DFT results

## (100) Sc2HfGe2 surface [P4/mbm, #127], 3.6 Å film
GGA-PBEsol results
work function: 3.6 eV

## (100) NaCa3Bi2H surface [Immm, #71], 11.5 Å film
GGA-PBEsol results
work function: 3.4 eV

## (010) TiNbMo5 surface [Fmm2, #42], 11.2 Å film
GGA-PBEsol results
work function: 4.6 eV

## (101) Ta5Mo4 surface [I4/mmm, #139], 12.1 Å film
GGA-PBEsol results
work function: 3.9 eV

## PdNb2S2Se4 [C2/m, #12], 2D sheet, 1 layer
r²SCAN results
work function: 5.4 eV

## ordered SnSe1.5Te0.5 [Pmn21, #31], 2D sheet, 1 layer
LDA results
remark: doubtful
work function: 5.5 eV

## ScAuIn [P63/mmc], (10-10) surface, 12.4 Å film
r²SCAN results
work function: 3.1 eV

## (10-10) MgLaCu2 surface [P63/mmc, #194], 4.0 Å film
r²SCAN results
work function: 2.9 eV

## (010) Y2PdGe surface [Amm2, #38], 7.7 Å film
HSE12 results
work function: 3.4 eV

## BaAgSi [P63/mmc], (11-20) surface, 10.9 Å film
HISS results
work function: 3.2 eV

## YHf2N3, thin (11-20)-oriented layer, about 10 Å thick (on the ordered crystal's own axes), with Er for the outermost Y
GGA-PBEsol results
work function: 3.1 eV

## LaRuIn4, thin (001)-oriented layer, about 15 Å thick (on the ordered crystal's own axes), with Sn for the outermost In
r²SCAN results
work function: 3.3 eV

## (110) CuGaGe surface [F-43m, #216], 8.2 Å film
LDA results
work function: 4.7 eV

## (10-10) FeGa2Al6 surface [P-62m, #189], 12.1 Å film
r²SCAN results
work function: 4.2 eV

## LaIrAl, thin (010)-oriented layer, about 8 Å thick (on the ordered crystal's own axes)
r²SCAN results
work function: 3.1 eV

## (10-10) Mg2Pd3Sb surface [P-3m1, #164], 11.7 Å film
LDA results
work function: 4.3 eV

## (110) L21 MgNi2Sb surface, 8.6 Å film
r²SCAN results
work function: 4.0 eV

## Fe2Co3Ge [P-3m1], (10-10) surface, 10.3 Å film
r²SCAN results
work function: 4.4 eV

## Sc3GeTe2 [Fddd], (001) surface, 18.0 Å film
vdW-DF2 results
work function: 4.1 eV

## HfVGe [P4/nmm], (100) surface, 11.0 Å film
r2SCAN+SOC results
work function: 4.2 eV

## (100) Sc6BiSe3 surface [P21/m, #11], 10.0 Å film
r²SCAN results
work function: 3.0 eV

## La2Pd6P, thin (0001)-oriented layer, about 11 Å thick (on the ordered crystal's own axes), with Ni for the outermost Pd
HSEsol results
work function: 3.9 eV

## (11-20) BaCaCu2Si2 surface [P-3m1, #164], 4.1 Å film
r²SCAN results
work function: 3.0 eV

## (110) ordered Nb2W2.5Mo0.5 surface [P4/mmm, #123], 9.0 Å film
optPBE-vdW results
work function: 4.7 eV